r2SCAN+rVV10 with HSE06 band edges predicts that Th (111)/AlN (0001)A (remark: this method failed a lab check: a barrier's change between two metals on one substrate) has an electron barrier of 2.61 eV and a hole barrier of 3.04 eV.